α-cristobalite SiO$_2$(101) surface with 4.9 single silanol groups/nm², reaction O-Ta(NtBu)(NMe2)2* + NH3 → O-Ta(NtBu)(NH2)(NMe2)* + HNMe2 (co-reactant's ligand exchange; following O-H* + Ta(NtBu)(NMe2)3 → O-Ta(NtBu)(NMe2)2* + HNMe2; the grafted Ta is bonded to one O of the surface), 1.63 nm² cell
functional: r2SCAN+rVV10
highest occupied orbital energy E$_{HOMO}$ of the unreacted slab (vacuum level at zero): -5.35 eV
slab LUMO energy relative to vacuum before the reaction step: -1.02 eV
transition-state shift in the cell's outward dipole with respect to the surface before the reaction step: 0.19 e Å